Calculated properties

rev-vdW-DF2 predicts that the Zn_Si defect at a site 2.1 Å beneath the Ru/Si-terminated (110) surface of CsCl-structured RuSi has a height of the zinc atom over the uppermost atoms of the pristine surface of -2.14 Å, a Zn displacement from the ideal lattice site of 0.04 Å, a minimum Zn–Ru interatomic distance of 2.53 Å, a minimum Zn–Si interatomic distance of 2.89 Å, a Bader charge of the zinc atom of 0.42 e and a maximal displacement magnitude among host atoms of 0.07 Å.
optB88-vdW//rev-vdW-DF2 gives the reaction Rh(CH2CHCH2)3(g) + 9/2 N2H4(g) → Rh(s) + 6 HCN(g) + 15/2 H2(g) + 3/2 N2(g) + 3 CH4(g) (remark: this method missed its lab check, putting depositions too far uphill) a ΔE$_{elec}$ of reaction of 2.06 eV, a free energy of reaction, ΔG$_{r}$, at 200 °C and a partial pressure of 1 bar for each gas of -8.47 eV, a free energy of reaction, ΔG$_{r}$, at 300 °C and a partial pressure of 1 bar for each gas of -10.19 eV and a free energy of reaction, ΔG$_{r}$, at 400 °C and a partial pressure of 1 bar for each gas of -11.93 eV.
r2SCAN-D4/SMD//B3LYP-D4 with 12 explicit outer waters gives the complexation equilibrium [Zn(H$_{2}$O)$_{6}$]²⁺ + C$_{2}$H$_{2}$O$_{2}$S²⁻ ⇌ [Zn(C$_{2}$H$_{2}$O$_{2}$S)(H$_{2}$O)$_{4}$] + 2 H$_{2}$O in water (ligand, in any protonation state: thioglycolate) (remark: the same calculation in ωB97M-V/SMD missed its lab check; the method's mean absolute error on like measurements is 1.9 log units) a base-10 logarithm of the binding constant K at 25 °C of 10.2.
r2SCAN+rVV10 predicts that a Pca2_1 HfO$_{2}$ (101) slab in vacuum (8 cation layers) (P ∥ c, F⁻(ads) on the P+ face and substitutional F_O on the P− face, 2 of each per 36 Å² cell) (remark: not checked against measurements; it may have no barrier to the lower form; only metastable; the k-mesh can miss a band edge) has an electron affinity (EA) based on the bulk conduction band edge, on the face with positive polarisation charge of 2.48 eV and an electron affinity of the P− face measured from the bulk E$_{C}$ of 2.01 eV.
PBE0-D3(BJ)/SMD//B3LYP-D4 gives Si–H bond cleavage by H2O in the SiH(GeH$_{3}$)$_{2}$–H cluster model of SiGe in aqueous solution (microsolvated by 3 additional waters, in pure water, direct adduct-free channel) (remark: this method missed its lab check; the change with temperature is unreliable) a log₁₀(k$_{TST}$/s⁻¹) per bond (pure H₂O, 80 °C) of -6.8 and a log₁₀(k$_{TST}$/s⁻¹) per bond (pure H₂O, 160 °C) of -4.8.
DFT (r2SCAN) predicts that SnO$_{2}$ (P42/mnm) doped on the Sn site at an atomic ratio Mo/(Mo + Sn) = 3.12% (8.6×10²⁰ cm⁻³) (neutral dopants on a regular lattice, r2SCAN cell of the dopant-free crystal, SOC off) (remark: not checked against measurements; dopant states pin the Fermi level, so the carrier count is an estimate) has a percentage contribution of molybdenum to the conduction band minimum (CBM) of 0.7 % and a difference in conduction band edge energy between spin channels (minority minus majority) of 0.008 eV.
RPBE//rev-vdW-DF2 predicts that the reaction Mo((CH3)3CN)2(N(CH3)2)2* → Mo((CH3)3CN)2(CH3NCH2)(N(CH3)2)* + H* on Si-terminated hexagonal MoSi2(10-11) (remark: this method puts whole depositions too far uphill) has an energy of reaction with all species adsorbed separately of -0.39 eV.
LAK on r2SCAN geometries predicts that an In atom (bonded to 6 O; 3.17 Å from the defect) at interstitial H (charge -1; as a hydroxyl; nearest metals In at 2.6 Å, In at 2.7 Å, In at 2.8 Å, In at 2.9 Å and In at 2.9 Å) in In-Zn-O in the amorphous phase (In:Zn at. ratio 5:1) (remark: such values missed their lab check, which had only other elements; a learned potential made the glass; it may ionize in a larger cell; metals trap two of the electrons, and in HSE06 such forms are almost never as stable as charge +1; includes a lasting rearrangement of the glass) has a quadrupole coupling constant C_Q of ¹¹⁵In of -238 MHz.
DFT (r2SCAN) gives an O atom (bonded to 3 In and 1 Ga; to 2 In and 1 Ga without the defect; 3.71 Å from the defect) at an O vacancy (charge +2; the missing O was bonded to 1 In, 1 Ga and 2 Zn; nearest metals Zn at 1.9 Å, In at 2.4 Å, Zn at 2.8 Å, Ga at 2.8 Å and Ga at 3.6 Å) in amorphous In-Ga-Zn oxide (In:Ga:Zn = 2:1:1) (remark: such values missed their lab check; a learned potential made the glass; includes a lasting rearrangement of the glass) a ¹⁷O C_Q of -4.11 MHz and a η$_{Q}$ of 0.70.
hybrid DFT (HSE06) gives the F_O defect in a-In-Ga-Zn-O with a cation ratio of In:Ga:Zn = 5:1:3 (O site with Ga–O = 1.79 Å, Zn–O = 1.88 Å and In–O = 2.10 Å before defect formation) (remark: a learned potential made the glass; not checked against measurements; one site in one model; in a larger cell the conduction band may take its electrons; includes a lasting rearrangement of the glass) a (+1/−1) defect level below the bottom of the conduction band of -1.14 eV.
ωB97M-V/C-PCM//B3LYP-D4 gives the aqueous cleavage of the W-O bond of WO2(OH)-OWO2OH (a cluster model of WO3) by HCl (3 further explicit waters, etchant at 1 mol/L, its parts already together, a path on which the metal first binds the new group) (remark: this method missed its lab check; the change with temperature is unreliable; rough, as its top isn't a saddle; the metal has fewer neighbors than in many solids, so may react far more easily than its film; the metal may hold too few waters; ωB97M-V's barriers on metals are below measured ones; forms with a further bridge, which can be much lower, were left out) a log10 k (Eyring, per bond, k in s⁻¹, 80 °C, 1 M preassociated etchant) of 3.8.
r2SCAN+rVV10//rev-vdW-DF2 gives *CHCHO → *C$_{2}$H$_{2}$ + *O over Co(0001) (remark: the same calculation in rev-vdW-DF2 missed its lab check) a reaction barrier measured from the adsorbed reactant of 0.82 eV.
LAK on r2SCAN geometries gives an O atom (neighbours Ga at 1.84 Å (which has 4 O), In at 2.02 Å (3 O), In at 2.25 Å (5 O); 4.25 Å from the defect) at interstitial H (charge 0; as a hydroxyl; nearest metals Ga at 2.4 Å, Ga at 2.6 Å, In at 2.7 Å, In at 2.8 Å and Ga at 2.8 Å) in In-Ga-O in the amorphous phase (In:Ga at. ratio 1:1) (remark: not checked against measurements; a learned potential made the glass; this form is never the stable one in HSE06) a ¹⁷O isotropic hyperfine coupling constant of -43.1 MHz, a principal value of A(¹⁷O) with the smallest magnitude of -33.4 MHz, a ¹⁷O hyperfine tensor eigenvalue of second-largest magnitude of -33.8 MHz and a largest-magnitude ¹⁷O A-tensor principal component of -62.0 MHz.
r2SCAN+rVV10 on rev-vdW-DF2 geometries predicts that an ordered monolayer of the thiol C12H10S (R-SH → RS* + ½ H2, R = biphenyl-4-yl) on adsorbate-free Au(111) surface (3.43 × 10¹⁴ molecules/cm², 1 per cell) (remark: not checked against measurements; without the metal adatoms that real thiolates bind; without the herringbone reconstruction) has a ΔE$_{rxn}$ per molecule (vs uncoated surface + gas, negative if favourable) of -1.45 eV.
HISS gives a Si dangling bond (three O back bonds) near the SiO$_{2}$/Si(001) interface (model 2) (2.6 Å into the amorphous SiO2 from interface 1, total charge 0, reaction: Si• + HF → Si-F + H) (remark: one path at one site in one model; the released atom ends up bonded, not free; may include a change elsewhere in the stack; the reactants have a lower arrangement; not checked against measurements) an initial-state energy, E$_{IS}$, with the lone neutral dangling bond and HF in the gas phase as the energy zero of 0.45 eV.
rev-vdW-DF2 predicts that CoCp2 adsorbed on Co/Si-terminated CoSi(100) precovered with 20.5 Co per nm² (A = 1.56 nm²) (remark: it may split as it lands) has a sum of net atomic Bader charges over the adsorbate of 0.12 e, an adsorbate-induced work function change of -1.32 eV and a highest harmonic vibrational frequency of the adsorbate of 3156 1/cm.